Computed values

crystal  symmetry  system  theory  remark  substitution energy E_sub [eV]
Hf₄C₃N  Pm3̄m, cubic  carbon-site selenium, 1/12 substitution  MACE-MPA-0 (machine-learned potential)  -  1.9
fluorite thorium dioxide  -  oxygen-site hydrogen, 1/16 substitution  SevenNet-0 (machine-learned potential)  -  5.1
silver sulfide bromide  R3, rhombohedral  sulfur-site tellurium, 1/7 substitution  PET-OMat-S (machine-learned potential)  -  0.0
YAl₃N₄  C2/m, monoclinic  aluminum-site cadmium (6-fold site), 1/12 substitution  r2SCAN+rVV10  doubtful: it includes the strain energy of another functional's geometry  4.8
Pt₂Ga₃  P3̄m1, trigonal  platinum-site nickel, 1/12 substitution  SevenNet-0 (machine-learned potential)  -  0.6
D019 trititanium aluminide  -  aluminum-site iron, 1/6 substitution  GGA-PBEsol  -  1.6
LiC₆  P6/mmm, hexagonal  lithium-site nickel, (0001)-oriented, in-plane biaxial strain of -3%, 1 of 6 sites doped  GGA-PBEsol  -  2.0
magnesium acetylide  I4/mmm, tetragonal  carbon-site boron, 1/16 substitution  GGA-PBE  -  1.8
ordered In₀.₅Al₀.₅Sb  R3m, rhombohedral  indium-site lead, 1/7 substitution  GGA-PBE  doubtful  0.7
copper aluminum ditelluride  I4̄2d, tetragonal  aluminum-site zinc, 1/8 substitution  DFT-LDA  doubtful: it includes the strain energy of another functional's geometry  0.5
GeSi₁₁  P3m1, trigonal  germanium-site antimony, 1/4 substitution  MACE-MPA-0 (machine-learned potential)  -  0.6
ordered Zr₀.₂Ti₀.₈N  C2/m, monoclinic  titanium-site molybdenum (site 2 of 2), 1/12 substitution  r2SCAN meta-GGA  -  3.0
dyscrasite (Ag₃Sb)  Pmm2, orthorhombic  silver-site zinc (site 3 of 3), 1/24 substitution  GGA-PBEsol  doubtful: it includes the strain energy of another functional's geometry  0.1
Mo₃ReS₅Se₃  Pm, monoclinic  selenium-site arsenic (site 2 of 3), 1/6 substitution  PET-OMAD-S (machine-learned potential)  doubtful: it includes the strain energy of another functional's geometry  0.4
TiW₃Al₂C₂  P3m1, trigonal  tungsten-site molybdenum (site 2 of 3), 1/12 substitution  GGA-PBEsol  -  -0.4
AuAlV₂O₇  C2, monoclinic  vanadium-site zirconium, 1/6 substitution  revPBE  doubtful: it includes the strain energy of another functional's geometry  -1.2
ordered Sc₀.₅In₀.₂₅Ga₀.₂₅N  I4/mmm, tetragonal  gallium-site cobalt, 1/4 substitution  SevenNet-0 (machine-learned potential)  -  1.6
delta-WN  P-6m2  Mo substituting for W, 1 in 18  PET-OMat-S (machine-learned potential)  -  -0.5
wulfenite (PbMoO4)  I41/a  W substituting for Mo, 1 in 4  SCAN  doubtful: it includes the strain energy of another functional's geometry  -0.3
MoAl5  P6322  Cd substituting for Al (site 2 of 3), 1 in 30  r2SCAN meta-GGA  -  1.5
Zn₂Sn₃O₈  P6₃mc, hexagonal  zinc-site bismuth (6-fold site), 1/4 substitution  LAK  doubtful: it includes the strain energy of another functional's geometry  2.6
NiAl  R-3m  Co substituting for Ni, 1 in 16  SevenNet-l3i5 (machine-learned potential)  -  0.3
Sc₃Ta₃Cd₂  P4̄m2, tetragonal  tantalum-site niobium (next to 4 Cd, 4 Sc and 4 Ta), 1/12 substitution  PET-MAD-S 1.6 (machine-learned potential)  -  -0.1
ZrVC2  P4/mmm  N substituting for C (next to 4 V and 2 Zr), 1 in 16  DFT-LDA  -  -2.6